First-principles data

## ZnS [P3m1]
r2SCAN results
effective hole mass parallel to the ab plane: 1.1 m₀
hole effective mass along c: 2.4 m₀
experiment: ZnS (hexagonal): hole mass = 1.4 m_e (along c, heavy hole); ZnS (α, P63mc): hole mass = 0.5 m_e (in the basal plane)